First-principles data

Cu_5 on clean RuAl(110), most stable isomer not lying flat on the surface | PBEsol | smallest Cu-Cu separation within the cluster: 2.38 Å | nearest-neighbor distance to a surface Al atom: 2.42 Å | cluster charge by Bader (QTAIM) partitioning: -0.78 e | Hirshfeld-partitioned net spin moment on the supported cluster: 0.0 μB | adhesion energy from a single-point free-cluster reference at the supported geometry (positive if bound): 9.72 eV
Cu4 supported on Si(100)-2×1 saturated with OH and H (one of each per dimer, all OH on the same side of the row), energetically preferred flat adsorption geometry | r2SCAN+rVV10 (remark: an atom lies within the surface; the flat form isn't level) | smallest Cu-Cu separation within the cluster: 2.27 Å | nearest-neighbor distance to a surface H atom: 1.63 Å | Hirshfeld-partitioned net spin moment on the supported cluster: 0.0 μB | adhesion energy from a single-point free-cluster reference at the supported geometry (positive if bound): 4.86 eV
Cu_n cluster (n = 4) adsorbed on a 1T-phase SnS2 monolayer, most stable isomer not lying flat on the surface | r2SCAN+rVV10 | smallest Cu-Cu separation within the cluster: 2.31 Å | nearest-neighbor distance to a surface S atom: 2.28 Å | cluster charge by Bader (QTAIM) partitioning: 1.18 e | Hirshfeld-partitioned net spin moment on the supported cluster: 0.0 μB | adhesion energy from a single-point free-cluster reference at the supported geometry (positive if bound): 5.27 eV
4-atom Cu cluster on TiN(111), with a full layer of O in the places of the next N, and H on one O in three, most stable isomer not lying flat on the surface | r2SCAN+rVV10 (remark: an idealized termination) | smallest Cu-Cu separation within the cluster: 2.25 Å | nearest-neighbor distance to a surface O atom: 1.86 Å | cluster charge by Bader (QTAIM) partitioning: 0.69 e | Hirshfeld-partitioned net spin moment on the supported cluster: 0.7 μB | adhesion energy from a single-point free-cluster reference at the supported geometry (positive if bound): 3.00 eV
m-ZrO2(-111)-supported Cu_5 cluster (bare support), most stable isomer not lying flat on the surface | r2SCAN+rVV10 | smallest Cu-Cu separation within the cluster: 2.25 Å | nearest-neighbor distance to a surface O atom: 1.86 Å | cluster charge by Bader (QTAIM) partitioning: 0.19 e | Hirshfeld-partitioned net spin moment on the supported cluster: 0.7 μB | adhesion energy from a single-point free-cluster reference at the supported geometry (positive if bound): 5.12 eV
a 5-atom Cu cluster on Ir(111), lowest heaped or upright form | r2SCAN+rVV10 | smallest Cu-Cu separation within the cluster: 2.33 Å | nearest-neighbor distance to a surface Ir atom: 2.48 Å | cluster charge by Bader (QTAIM) partitioning: 0.75 e | Hirshfeld-partitioned net spin moment on the supported cluster: 0.0 μB | adhesion energy from a single-point free-cluster reference at the supported geometry (positive if bound): 10.16 eV
Cu cluster with 3 atoms on Pt(111), most stable isomer not lying flat on the surface | r2SCAN+rVV10 (remark: the program warned about an electronic state) | smallest Cu-Cu separation within the cluster: 2.30 Å | nearest-neighbor distance to a surface Pt atom: 2.50 Å | cluster charge by Bader (QTAIM) partitioning: 0.58 e | Hirshfeld-partitioned net spin moment on the supported cluster: 0.0 μB | adhesion energy from a single-point free-cluster reference at the supported geometry (positive if bound): 6.18 eV
Cu cluster with 2 atoms on Co(0001), energetically preferred flat adsorption geometry | RPBE | smallest Cu-Cu separation within the cluster: 2.53 Å | nearest-neighbor distance to a surface Co atom: 2.44 Å | cluster charge by Bader (QTAIM) partitioning: -0.03 e | Hirshfeld-partitioned net spin moment on the supported cluster: 0.2 μB | adhesion energy from a single-point free-cluster reference at the supported geometry (positive if bound): 3.37 eV
supported Cu_4 cluster on bare α-Al2O3(0001), energetically preferred flat adsorption geometry | r2SCAN+rVV10 (remark: the flat form isn't level) | smallest Cu-Cu separation within the cluster: 2.33 Å | nearest-neighbor distance to a surface O atom: 2.10 Å | cluster charge by Bader (QTAIM) partitioning: -0.01 e | Hirshfeld-partitioned net spin moment on the supported cluster: 0.0 μB | adhesion energy from a single-point free-cluster reference at the supported geometry (positive if bound): 4.52 eV
Cu_4 on clean GaN(10-10), energetically preferred flat adsorption geometry | r2SCAN+rVV10 (remark: the flat form isn't level) | smallest Cu-Cu separation within the cluster: 2.27 Å | nearest-neighbor distance to a surface N atom: 1.91 Å | cluster charge by Bader (QTAIM) partitioning: 0.48 e | Hirshfeld-partitioned net spin moment on the supported cluster: 0.0 μB | adhesion energy from a single-point free-cluster reference at the supported geometry (positive if bound): 6.44 eV
Cu_5 on clean ZrN(100), most stable isomer not lying flat on the surface | r2SCAN+rVV10 | smallest Cu-Cu separation within the cluster: 2.32 Å | nearest-neighbor distance to a surface N atom: 1.99 Å | cluster charge by Bader (QTAIM) partitioning: -0.91 e | Hirshfeld-partitioned net spin moment on the supported cluster: 0.0 μB | adhesion energy from a single-point free-cluster reference at the supported geometry (positive if bound): 7.89 eV
Cu_n (n = 5) on an α-cristobalite SiO2(101) slab with 4.9 surface Si-H bonds per nm², energetically preferred flat adsorption geometry | r2SCAN+rVV10 (remark: the program warned about an electronic state; the flat form may be barely stable, or a saddle; the flat form isn't level) | smallest Cu-Cu separation within the cluster: 2.29 Å | nearest-neighbor distance to a surface H atom: 1.67 Å | cluster charge by Bader (QTAIM) partitioning: 0.04 e | Hirshfeld-partitioned net spin moment on the supported cluster: 1.0 μB | adhesion energy from a single-point free-cluster reference at the supported geometry (positive if bound): 1.12 eV
5-atom Cu cluster on the Cu(111) surface, energetically preferred flat adsorption geometry | r2SCAN+rVV10 | smallest Cu-Cu separation within the cluster: 2.44 Å | nearest-neighbor distance to a surface Cu atom: 2.38 Å | cluster charge by Bader (QTAIM) partitioning: 0.04 e | Hirshfeld-partitioned net spin moment on the supported cluster: 0.0 μB | adhesion energy from a single-point free-cluster reference at the supported geometry (positive if bound): 8.78 eV
2-atom Cu cluster on Ru(0001), with a full layer of H in fcc hollows, most stable isomer not lying flat on the surface | r2SCAN+rVV10 | smallest Cu-Cu separation within the cluster: 2.22 Å | nearest-neighbor distance to a surface H atom: 1.89 Å | cluster charge by Bader (QTAIM) partitioning: 0.13 e | Hirshfeld-partitioned net spin moment on the supported cluster: 0.0 μB | adhesion energy from a single-point free-cluster reference at the supported geometry (positive if bound): 2.18 eV
3-atom Cu cluster on single-layer hexagonal BN, most stable isomer not lying flat on the surface | r2SCAN+rVV10 | smallest Cu-Cu separation within the cluster: 2.26 Å | nearest-neighbor distance to a surface N atom: 2.00 Å | cluster charge by Bader (QTAIM) partitioning: 0.00 e | Hirshfeld-partitioned net spin moment on the supported cluster: 0.9 μB | adhesion energy from a single-point free-cluster reference at the supported geometry (positive if bound): 1.27 eV